[PBE0@PBE] Cd1 Mg2 O6 Zn3 in Pmmm, biaxially strained by +0.8% in the (001) plane: calculated Eg = 3.27 eV
[PET-MAD-S 1.6 (machine-learned potential)] Al1 Sb1 in Cm, initial symmetry: Cm (No. 8): relative energy vs. the P1 polymorph = 0.00 meV/atom